First-principles data

Q: What does TM give for Y₃TiRu₄ (P4/mmm, #123)?
A: The formation enthalpy is -0.3 eV per atom.

Task: estimate the r²SCAN+D3(BJ) result for YMgAl₄ (F4̄3m, #216).
Answer: formation enthalpy -0.3 eV per atom

Q: What does PET-OMAD-S (machine-learned potential) give for In₂Ga₂Sb₃As (P4mm, #99)?
A: The formation enthalpy is 0.0 eV per atom.

Task: estimate the SOGGA11 result for Sn₃Ge₃Pb₂ (R3m, #160).
Answer: formation enthalpy 0.2 eV per atom

Task: estimate the LDA result for MoRh₂Al (I4/mmm, #139) (remark: doubtful: it includes the strain energy of another functional's geometry).
Answer: formation enthalpy -0.4 eV per atom

Task: estimate the MACE-MPA-0 (machine-learned potential) result for Co₂RhNi₃Zn₆ (Immm, #71).
Answer: formation enthalpy -0.2 eV per atom

Task: estimate the SCAN result for Hf₂ThO₃I₆ (Cm, #8) (remark: doubtful: it includes the strain energy of another functional's geometry).
Answer: formation enthalpy -2.1 eV per atom

Q: What does vdW-DF-cx give for CsCu₂Cl₂I (P2₁/m, #11)?
A: The formation enthalpy is -1.1 eV per atom.